DFT results

Task: estimate the r2SCAN+rVV10 result for GdTiSi in P4/nmm.
Answer: formation energy per atom -0.74 eV per atom

Task: estimate the r2SCAN+rVV10 result for cesium thorate in C2/m.
Answer: ρ_calc 6.72 g/cm3, formation energy with respect to competing phases 23 meV atom⁻¹ and cohesive energy per atom 5.46 eV per atom
When Cs2ThO3 (cubic) is measured, the density is 6.349 g/cm³ (theoretical (X-ray) density).